Computed values

Q: What does r2SCAN give for the tantalum nickel boride TaNiB (space group #62)?
A: The G is 186.7 GPa and the Young modulus is 461 GPa.

Task: estimate the r²SCAN+rVV10 result for Ag5SbTe4 (space group Cmc21).
Answer: G 13 GPa and Young modulus 34 GPa

Q: What does r²SCAN+rVV10 give for RbSc2HTe2 (space group #123)?
A: The G is 23.2 GPa and the Young modulus is 57 GPa.

Task: estimate the r2SCAN result for the scandium iron silicide ScFeSi (space group #62) (spin-paired calculation).
Answer: G 65 GPa and Young modulus 171 GPa

Task: estimate the r2SCAN result for Zr2InC MAX phase.
Answer: G 89 GPa and Young modulus 216 GPa

Task: estimate the PBE result for the niobium ruthenium tin boride Nb2Ru5SnB2 (space group #127).
Answer: G 131 GPa and Young modulus 335 GPa

Task: estimate the r²SCAN+rVV10 result for CdSO4 (space group Cmcm).
Answer: G 30 GPa and Young modulus 78 GPa

Q: What does r2SCAN give for monoclinic indium germanate?
A: The G is 53.8 GPa and the Young modulus is 144 GPa.

Task: estimate the r2SCAN result for the lutetium tantalum boride LuTa3B8 (space group #191).
Answer: G 230 GPa and Young modulus 541 GPa

Task: estimate the r2SCAN result for InAlTeO6 (space group P42nm).
Answer: G 105 GPa and Young modulus 269 GPa

Q: What does r2SCAN give for Heusler Ru2NbAl?
A: The G is 135 GPa and the Young modulus is 343 GPa.

Q: What does r2SCAN give for VB4 (space group Pnnm)?
A: The G is 243.8 GPa and the Young modulus is 541 GPa.

Q: What does PBE give for the Ti-Mo-Al compound Ti3MoAl2 (space group #164)?
A: The G is 66.9 GPa and the Young modulus is 173 GPa.

Task: estimate the r2SCAN result for Ba2TaO3(BO3) (space group P21/m).
Answer: G 30 GPa and Young modulus 81 GPa

Task: estimate the r2SCAN result for the lithium yttrium copper germanide Li2Y3CuGe3 (space group #160).
Answer: G 52.2 GPa and Young modulus 126 GPa

Q: What does PBE give for V7B10P2 (space group #187)?
A: The G is 216 GPa and the Young modulus is 507 GPa.

Q: What does r2SCAN give for ScBeSiP (space group #129)?
A: The G is 81 GPa and the Young modulus is 190 GPa.

Task: estimate the r²SCAN+rVV10 result for NaNbV2O8 (space group P21/m).
Answer: G 34 GPa and Young modulus 86 GPa

Q: What does r2SCAN give for the Hf-Os compound HfOs (space group #221)?
A: The G is 131 GPa and the Young modulus is 331 GPa.

Q: What does r2SCAN give for the hafnium tantalum nitride Hf2TaN3 (space group #194)?
A: The G is 178 GPa and the Young modulus is 446 GPa.

Q: What does r2SCAN give for LiRh6SiP3 (space group P-6m2)?
A: The G is 69 GPa and the Young modulus is 188 GPa.

Task: estimate the r2SCAN result for NaY(CO3)2 (space group R-3).
Answer: G 27 GPa and Young modulus 70 GPa

Q: What does r2SCAN give for the Th-Ni-In compound Th2Ni2In (space group #127)?
A: The G is 37 GPa and the Young modulus is 98 GPa.

Task: estimate the PBE result for the barium niobium oxide Ba2Nb5O9 (space group #123).
Answer: G 104.9 GPa and Young modulus 263 GPa